DFT results

RbAs4O6I (space group P6/mmm) | r2SCAN+rVV10 | electron density-of-states effective mass 0.54 m₀ | CB effective density of states at 300 K 9.9e+18 cm⁻³ | ΔE to next CB 0.04 eV | hole effective mass 0.95 m₀ | DOS effective mass m*_DOS (holes) 2.5 m₀ | 300 K effective density of valence-band states NV 1e+20 cm⁻³
Pd8AsS2 (space group C2/m) | r²SCAN | average QTAIM atomic volume of Pd 15.6 Å3 | average QTAIM atomic volume of As 14.5 Å3 | average QTAIM atomic volume of S 14.2 Å3
FeHf6Sb2 (space group P-62m) | r²SCAN | DOS at EF with SOC 0.55 per eV per atom
Nb3Ag2AsS6 (space group Amm2) | r²SCAN | ΔEf -0.9 eV/atom
GdVP2O8 (space group C2) | r2SCAN+U | energy above hull (E_hull) 32 meV/atom | ρ_calc 4.62 g/cc
SnIn5La6 (space group Cmmm) | r²SCAN | average QTAIM atomic volume of La 26.3 Å3 | average QTAIM atomic volume of In 35.1 Å3 | average QTAIM atomic volume of Sn 38.1 Å3
Rh3La2GeSi4 (space group P-4m2) | r²SCAN | Im ε_inter at ħω = 0.5 eV 74 | Im ε_inter at ħω = 0.75 eV 40 | Im ε_inter at ħω = 1 eV 27 | Im ε_inter at ħω = 1.25 eV 28 | Im ε_inter at ħω = 1.5 eV 22 | Im ε_inter at ħω = 2 eV 13
Y4AsPTe2 (space group P2/m) | r2SCAN+rVV10 | Re(ε) at 633 nm 5.6 | imaginary permittivity ε″ at 633 nm 4.7
Fe4TaTi (space group F-43m) | r²SCAN | Ti magnetic moment -0.85 Bohr magnetons | Ta magnetic moment -0.59 Bohr magnetons | Fe magnetic moment 2.39 Bohr magnetons
Ga4Ir3Ru (space group Pmmm) | r²SCAN | NN Ru–Ga separation 2.57 Å | NN Ir–Ga separation 2.59 Å
YScRhCu (space group F-43m) | r²SCAN | CIELAB lightness 71 | CIE a* -1 | color parameter b* 8 | C*ab 8
Al2GaRh2NiTi3 (space group Amm2) | r²SCAN | Ti 3d PDOS at EF (states/eV/Ti atom) 0.32 | Ni 3d PDOS at EF (states/eV/Ni atom) 0.24 | Rh 4d PDOS at EF (states/eV/Rh atom) 0.085 | Ga 4s PDOS at EF (states/eV/Ga atom) 0.007 | Ga 4p PDOS at EF (states/eV/Ga atom) 0.13 | Al 3p PDOS at EF (states/eV/Al atom) 0.13
FePtAs6 (space group C2/m) | HSE | theoretical energy band gap 0.3 eV
CoLaSeO6 (space group P312) | HSE | theoretical energy band gap 4.3 eV
Na2NiAlO4 (space group P2/m) | HSE | theoretical minimum direct band gap 2.13 eV
C9H6O4Zn (space group P21/c) | r2SCAN+rVV10 | electron density-of-states effective mass 3.4 m₀ | CB effective density of states at 300 K 1.6e+20 cm⁻³ | ΔE to next CB 0.00 eV | hole effective mass 2.3 m₀ | DOS effective mass m*_DOS (holes) 4.7 m₀ | 300 K effective density of valence-band states NV 2.6e+20 cm⁻³
Pd3CoAs2 (space group Ibam) | r²SCAN | magnitude of e²qQ/h at the As site 83.1 MHz | highest-frequency As NQR line 42.9 MHz
Cu2Y2O5 (space group C2/m) | r2SCAN+U | energy above hull (E_hull) 69 meV/atom | ρ_calc 5.84 g/cc
CeCr(PO4)2 (space group P-3) | r2SCAN+U shifted to the HSE06 gap | n⊥c (λ = 589 nm) 1.76 | refractive index along the c axis at 589 nm 1.78
Sc2AsSe (space group P4/mmm) | r²SCAN | average QTAIM atomic volume of Sc 11.2 Å3 | average QTAIM atomic volume of As 30.4 Å3 | average QTAIM atomic volume of Se 28.6 Å3
C10H10Cl2N2OS (space group P-1) | r2SCAN+rVV10 shifted to the HSE06 gap | n(589 nm) at 42° from the b axis 1.60 | refractive index at 589 nm at 46° to the c axis 1.96 | index of refraction at 589 nm along a principal axis tilted 40° from a 2.10
Ag5Mg7Y (space group Imm2) | r²SCAN | spectral width of the indefinite-permittivity range 0.00 eV | absorptive part ε2 of the interband dielectric function averaged from 800 to 2500 nm 47
BaLaMg2Ru (space group P4/mmm) | r²SCAN | bulk modulus 39 GPa
Ta3Ru (space group Pm-3n) | r²SCAN | average QTAIM atomic volume of Ta 15.6 Å3 | average QTAIM atomic volume of Ru 20.9 Å3
AuPd4Te8 (space group R-3m) | r2SCAN+rVV10 | absorptive part ε2 of the interband dielectric function averaged from 800 to 2500 nm 39
LiNiAmF6 (space group P-31c) | r2SCAN+U shifted to the HSE06 gap | E_onset (direct absorption, α = 1/μm) 3.69 eV | theoretical absorption onset relative to the band gap 0.04 eV | E_onset (direct absorption, α = 10/μm) 6.04 eV | direct optical absorption coefficient α at λ = 589 nm 0.00 per μm | limiting efficiency of a 0.5-micrometre-thick solar cell based on the direct absorption spectrum 0.4 %
Sn3In2Mg2 (space group Cmmm) | r²SCAN | per-atom electron population of the occupied Sn(5p) states 2.6 | barycentre of the filled part of the Sn 5p band referenced to the Fermi energy -3.25 eV
SnCdCl4 (space group P2/m) | r2SCAN+rVV10 | mean Bader charge on cadmium atoms 1.22 e | mean Bader charge on tin atoms 1.33 e | mean Bader charge on chlorine atoms -0.64 e
AuLaSrTe3 (space group Cmcm) | HSE | theoretical minimum direct band gap 1.62 eV | theoretical energy gap including spin-orbit interaction 1.20 eV | theoretical smallest same-k valence-to-conduction gap with SOC 1.40 eV
Sn2InNi2 (space group Pmmn) | r²SCAN | plasma frequency 4.79 eV | RMS Fermi velocity 7.34 ×10⁵ m/s | λ × ρ0 17.3 ×10⁻¹⁶ Ω m² | lowest plasma frequency ωp 3.45 eV | maximum plasma frequency 5.34 eV | resistivity–mean free path product along the best axis 14.1 ×10⁻¹⁶ Ω m²
Pt6HfMg (space group P4/mmm) | r²SCAN | per-atom electron population of the occupied Hf(5d) states 3.0 | barycentre of the filled part of the Hf 5d band referenced to the Fermi energy -3.72 eV | per-atom electron population of the occupied Pt(5d) states 9.0 | barycentre of the filled part of the Pt 5d band referenced to the Fermi energy -3.42 eV
Zn2PtSc (space group Pmmn) | r²SCAN | resistivity × MFP, worst axis 16.2 ×10⁻¹⁶ Ω m²